formula  symmetry  functional  theoretical E_g^dir [eV]  measured
Mg2SiO4  I-42d  DD-r2SCANH  8.765  Mg2SiO4 (forsterite, Pnma): optical gap = 7.5 eV (single crystal, onset of absorption, possibly excitonic, band gap may be higher, optical transmission)